Simulation summary

single-layer MoS2 with 8.6 adsorbed Cl atoms per nm², reaction Cl(g) → Cl(surface), cell area 1.40 nm²
functional: r2SCAN+rVV10
remark: not checked against measurements; a rebuilt layer, which a real surface needn't reach
mean reaction energy (from zero up to this coverage): -1.29 eV

low-density a-InGaZnO4 (ρ = 4.75 g/cm³), In atom (with a share of the trapped electrons; neighbours O at 2.14, 2.30 and 2.44 Å; nearest metal Zn at 3.24 Å; 3.88 Å from the defect) at interstitial H (charge -1; as a hydroxyl; nearest metals Ga at 2.3 Å, Zn at 2.5 Å, Ga at 2.7 Å, Ga at 2.8 Å and Zn at 3.0 Å)
functional: LAK on r2SCAN geometries
remark: such values missed their lab check, which had only other elements; a learned potential made the glass; it may ionize in a larger cell; metals trap two of the electrons, and in HSE06 such forms are almost never as stable as charge +1; includes a lasting rearrangement of the glass
quadrupole coupling C_Q of ¹¹⁵In: -273 MHz
field-gradient asymmetry η: 0.73